K2NiF4-type K2FeF4 was studied in r2SCAN+U, where its m*_DOS (electrons) equals 0.56 m0, its electron effective density of states (Nc) at 300 K equals 1e+19 cm⁻³, its energy offset of the next same-spin conduction band equals 0.50 eV, its hole density-of-states effective mass equals 24 m0, its Nv at 300 K equals 2.9e+21 cm⁻³ and its splitting between the top valence band and the next same-spin band equals 1.84 eV. Within DFT (r2SCAN), SrB12H12 (P31c) is found to have a m*_DOS (electrons) of 1.2 m0, an electron effective density of states (Nc) at 300 K of 3.3e+19 cm⁻³, an energy separation between the two lowest conduction bands of 0.08 eV, an effective mass of a hole (m*h) of 6.5 m0, a hole density-of-states effective mass of 16 m0 and a Nv at 300 K of 1.7e+21 cm⁻³. Within r2SCAN+rVV10, C14H16F2N2O3 (P-1, #2) is found to have a m*_DOS (electrons) of 10 m0, an electron effective density of states (Nc) at 300 K of 8.4e+20 cm⁻³, an energy separation between the two lowest conduction bands of 0.01 eV, an effective mass of a hole (m*h) of 8.2 m0, a hole density-of-states effective mass of 8.4 m0 and a Nv at 300 K of 6.1e+20 cm⁻³. Within r2SCAN+U+rVV10, CsK2MnCl5 (I4/mcm, #140) is found to have a m*_DOS (electrons) of 9.8 m0, an electron effective density of states (Nc) at 300 K of 7.7e+20 cm⁻³, an energy offset of the next same-spin conduction band of 0.02 eV, an effective mass of a hole (m*h) of 9.3 m0, a hole density-of-states effective mass of 8.0 m0 and a Nv at 300 K of 5.7e+20 cm⁻³. Within r2SCAN+U, MnTi3Sb2(PO4)6 (P1) is found to have a m*_DOS (electrons) of 12 m0, an electron effective density of states (Nc) at 300 K of 1.1e+21 cm⁻³, an energy offset of the next same-spin conduction band of 0.17 eV, an energy of the opposite-spin conduction band minimum above the CBM of 0.19 eV, an effective mass of a hole (m*h) of 36 m0 and a hole density-of-states effective mass of 8.9 m0. BaSb2Te4 (Fdd2, #43) was studied in r2SCAN+rVV10, where its m*_DOS (electrons) equals 1.9 m0, its electron effective density of states (Nc) at 300 K equals 6.7e+19 cm⁻³, its energy separation between the two lowest conduction bands equals 0.11 eV, its effective mass of a hole (m*h) equals 1.1 m0, its hole density-of-states effective mass equals 1.9 m0 and its Nv at 300 K equals 6.4e+19 cm⁻³. Within r2SCAN+U+rVV10, K4Ti4OBr12 (C2/m, #12) is found to have a m*_DOS (electrons) of 11 m0, an electron effective density of states (Nc) at 300 K of 8.8e+20 cm⁻³, an energy offset of the next same-spin conduction band of 0.46 eV, an effective mass of a hole (m*h) of 6.7 m0, a hole density-of-states effective mass of 5.9 m0 and a Nv at 300 K of 3.6e+20 cm⁻³. Within r2SCAN+U+rVV10, Na4MnCl6F (I-4m2) is found to have a m*_DOS (electrons) of 3.0 m0, an electron effective density of states (Nc) at 300 K of 1.3e+20 cm⁻³, an energy offset of the next same-spin conduction band of 2.82 eV, an effective mass of a hole (m*h) of 39 m0, a hole density-of-states effective mass of 13 m0 and a Nv at 300 K of 1.1e+21 cm⁻³. FeV3O8 (C2, #5) was studied in r2SCAN+U, where its m*_DOS (electrons) equals 1.7 m0, its electron effective density of states (Nc) at 300 K equals 5.4e+19 cm⁻³, its energy offset of the next same-spin conduction band equals 0.01 eV, its energy of the opposite-spin conduction band minimum above the CBM equals 0.89 eV, its effective mass of a hole (m*h) equals 1.2 m0 and its hole density-of-states effective mass equals 0.83 m0. Within r2SCAN+rVV10, C14H11Br2Cu2N5 (P-1, #2) is found to have a m*_DOS (electrons) of 5.3 m0, an electron effective density of states (Nc) at 300 K of 3.1e+20 cm⁻³, an energy separation between the two lowest conduction bands of 0.06 eV, an effective mass of a hole (m*h) of 42 m0, a hole density-of-states effective mass of 16 m0 and a Nv at 300 K of 1.7e+21 cm⁻³. Within r2SCAN+rVV10, NaInSnS4 (I-4) is found to have a m*_DOS (electrons) of 0.33 m0, an electron effective density of states (Nc) at 300 K of 4.7e+18 cm⁻³, an energy separation between the two lowest conduction bands of 1.15 eV, an effective mass of a hole (m*h) of 1.8 m0, a hole density-of-states effective mass of 2.0 m0 and a Nv at 300 K of 7.3e+19 cm⁻³. Rb2PaBr4Cl2 (C2/m, #12) was studied in r2SCAN+rVV10, where its m*_DOS (electrons) equals 10 m0, its electron effective density of states (Nc) at 300 K equals 8.1e+20 cm⁻³, its energy offset of the next same-spin conduction band equals 0.00 eV, its energy of the opposite-spin conduction band minimum above the CBM equals 0.45 eV, its hole density-of-states effective mass equals 20 m0 and its Nv at 300 K equals 2.3e+21 cm⁻³. Within DFT (r2SCAN), CsKLiH3 (P21/m, #11) is found to have a m*_DOS (electrons) of 1.1 m0, an electron effective density of states (Nc) at 300 K of 3.1e+19 cm⁻³, an energy separation between the two lowest conduction bands of 0.46 eV, an effective mass of a hole (m*h) of 4.1 m0, a hole density-of-states effective mass of 4.7 m0 and a Nv at 300 K of 2.6e+20 cm⁻³. Within r2SCAN+rVV10, K2CeScTe4 (P2/m, #10) is found to have a m*_DOS (electrons) of 1.4 m0, an electron effective density of states (Nc) at 300 K of 4.1e+19 cm⁻³, an energy offset of the next same-spin conduction band of 0.05 eV, a hole density-of-states effective mass of 26 m0, a Nv at 300 K of 3.2e+21 cm⁻³ and a splitting between the top valence band and the next same-spin band of 0.71 eV. Within DFT (r2SCAN), K3NaHf2S6 (C2/m, #12) is found to have a m*_DOS (electrons) of 1.3 m0, an electron effective density of states (Nc) at 300 K of 3.9e+19 cm⁻³, an energy separation between the two lowest conduction bands of 0.10 eV, an effective mass of a hole (m*h) of 1.1 m0, a hole density-of-states effective mass of 1.8 m0 and a Nv at 300 K of 6.2e+19 cm⁻³. ZnNiCoO(PO4)2 (Pnma, #62) was studied in r2SCAN+U, where its m*_DOS (electrons) equals 4.6 m0, its electron effective density of states (Nc) at 300 K equals 2.5e+20 cm⁻³, its energy offset of the next same-spin conduction band equals 0.00 eV, its energy of the opposite-spin conduction band minimum above the CBM equals 0.69 eV, its effective mass of a hole (m*h) equals 4.4 m0 and its hole density-of-states effective mass equals 3.9 m0. TlCaVF6 (Imma, #74) was studied in r2SCAN+U, where its m*_DOS (electrons) equals 15 m0, its electron effective density of states (Nc) at 300 K equals 1.4e+21 cm⁻³, its energy offset of the next same-spin conduction band equals 0.00 eV, its energy of the opposite-spin conduction band minimum above the CBM equals 1.20 eV, its effective mass of a hole (m*h) equals 7.2 m0 and its hole density-of-states effective mass equals 5.9 m0. Fe9Ga7O24 (P1, #1) was studied in r2SCAN+U, where its m*_DOS (electrons) equals 8.2 m0, its electron effective density of states (Nc) at 300 K equals 5.9e+20 cm⁻³, its energy offset of the next same-spin conduction band equals 0.05 eV, its effective mass of a hole (m*h) equals 5.0 m0, its hole density-of-states effective mass equals 4.8 m0 and its Nv at 300 K equals 2.6e+20 cm⁻³. Within r2SCAN+rVV10, BaLaSb2Se6 (P21/c) is found to have a m*_DOS (electrons) of 1.6 m0, an electron effective density of states (Nc) at 300 K of 4.9e+19 cm⁻³, an energy separation between the two lowest conduction bands of 0.00 eV, an effective mass of a hole (m*h) of 0.95 m0, a hole density-of-states effective mass of 2.0 m0 and a Nv at 300 K of 7.1e+19 cm⁻³. Within DFT (r2SCAN), Er(ClO4)3 (P63/m, #176) is found to have a m*_DOS (electrons) of 2.1 m0, an electron effective density of states (Nc) at 300 K of 7.7e+19 cm⁻³, an energy separation between the two lowest conduction bands of 0.00 eV, an effective mass of a hole (m*h) of 8.1 m0, a hole density-of-states effective mass of 9.5 m0 and a Nv at 300 K of 7.4e+20 cm⁻³. Li2SrPuBr8 (P-1, #2) was studied in r2SCAN+rVV10, where its m*_DOS (electrons) equals 9.6 m0, its electron effective density of states (Nc) at 300 K equals 7.5e+20 cm⁻³, its energy offset of the next same-spin conduction band equals 0.26 eV, its energy of the opposite-spin conduction band minimum above the CBM equals 1.15 eV, its effective mass of a hole (m*h) equals 3.9 m0 and its hole density-of-states effective mass equals 3.3 m0. Within DFT (r2SCAN), LaAgO2 (P63/mmc, #194) is found to have a m*_DOS (electrons) of 0.82 m0, an electron effective density of states (Nc) at 300 K of 1.9e+19 cm⁻³, an energy separation between the two lowest conduction bands of 0.59 eV, an effective mass of a hole (m*h) of 3.8 m0, a hole density-of-states effective mass of 19 m0 and a Nv at 300 K of 2e+21 cm⁻³. Within r2SCAN+rVV10, Rb2TiSb2 (Ibam, #72) is found to have a m*_DOS (electrons) of 4.1 m0, an electron effective density of states (Nc) at 300 K of 2.1e+20 cm⁻³, an energy separation between the two lowest conduction bands of 0.00 eV, an effective mass of a hole (m*h) of 0.42 m0, a hole density-of-states effective mass of 1.2 m0 and a Nv at 300 K of 3.4e+19 cm⁻³. Within r2SCAN+U, Y2BiFeO7 (Imma, #74) is found to have a m*_DOS (electrons) of 0.55 m0, an electron effective density of states (Nc) at 300 K of 1e+19 cm⁻³, an energy offset of the next same-spin conduction band of 1.10 eV, an effective mass of a hole (m*h) of 2.2 m0, a hole density-of-states effective mass of 4.0 m0 and a Nv at 300 K of 2e+20 cm⁻³.